Calculated properties

wurtzite GaN (P63mc), Ir on Ga's site, charge -1, spin 3/2, about C3v symmetry, nucleus: Ga with 4 N at 1.90 to 1.96 Å, 3.19 Å from the atom with the most spin, mean of 6 alike
functional: r2SCAN on HSE06 geometries
remark: the isotropic part lacks core polarization; in a test radical the isotropic part was over 25% off the all-electron value
isotropic hf interaction constant a of ⁶⁹Ga: -1.88 MHz
anisotropic part (A∥ − a_iso)/2 of the ⁶⁹Ga hyperfine interaction: 0.70 MHz